formula, symmetry, functional, remark, Cs2CaI4–Cs2CaCl4 mixing energy (I4/mmm endmembers as reference) [meV atom⁻¹]
CaCs2ICl3, "Immm, No. 71", HSE06, doubtful: the cell and its end members may not have kept one structure, 54.50
CaCs2I3Cl, "Immm, No. 71", PET-MAD-S 1.6 (machine-learned potential), doubtful: the cell and its end members may not have kept one structure, -19.11